With BEEF-vdW, we obtain for the Pt_Rh defect (site 1 of 2) in cubic Al16Rh7Ti6 in Fm-3m (1/7 substitution) a density of states within about 0.4 eV of the Fermi level of 0.514 states/eV per atom.
With DFT-r2SCAN, we obtain for the Li_Ag defect in tetragonal Cu2AgPt in P4/mmm (1/8 substitution) a density of states within about 0.4 eV of the Fermi level of 0.374 states/eV per atom.
With HISS, we obtain for cubic Pd in Fm-3m a density of states within about 0.4 eV of the Fermi level of 1.314 states/eV per atom.
With PBEsol+SOC, we obtain for W substituting for Ti in Heusler TiCo2Al in Fm-3m (25% W) a density of states within about 0.4 eV of the Fermi level of 0.571 states/eV per atom, a net spin moment of the cell of 5.934 μB, a largest spin moment on one atom of 0.790 μB and a largest orbital moment on one atom, in size of 0.033 μB.
Calculations on the V_Sc^0 defect in tetragonal Al2ScSi in I-4m2 (simulation box of 36 atoms) with HSEsol yield a density of states within about 0.4 eV of the Fermi level of 0.300 states/eV per atom.
With DFT-PBEsol, we obtain for Sr substituting for La (next to 3 Rh) in La8Rh3Co in R-3m (1 in 16) a density of states within about 0.4 eV of the Fermi level of 0.940 states/eV per atom.
Calculations on the V_Hf^0 defect (13-fold site) in hexagonal In2PdHf6 in P-62m (simulation box of 27 atoms) with DFT-HSE06 yield a density of states within about 0.4 eV of the Fermi level of 0.588 states/eV per atom.
Calculations on the Pt_Rh defect in tetragonal RhMnLaGe2 in I-4m2 (1/6 substitution) with DFT-PBEsol yield a density of states within about 0.4 eV of the Fermi level of 0.746 states/eV per atom, a spin polarisation near the Fermi level of 3.50 %, a net spin moment of the cell of 0.428 μB and a largest spin moment on one atom of 2.885 μB.
With DFT (LDA), we obtain for the In_Al defect (site 3 of 4) in trigonal Al2Cu3Ag2 in P3m1 (25% In substitution) a density of states within about 0.4 eV of the Fermi level of 0.252 states/eV per atom.
With HISS, we obtain for triclinic BiSc7Te2Se2 in P1 (distant pair) a density of states within about 0.4 eV of the Fermi level of 0.580 states/eV per atom.
Calculations on the Ni_Pt defect (site 3 of 3) in monoclinic Pt5P2 in C2/c (10% Ni substitution) with DFT (LDA) yield a density of states within about 0.4 eV of the Fermi level of 0.466 states/eV per atom.
With DFT-r2SCAN, we obtain for the V_Zn^0 defect in hexagonal GaZnBa in P63/mmc (simulation box of 24 atoms) a density of states within about 0.4 eV of the Fermi level of 0.758 states/eV per atom.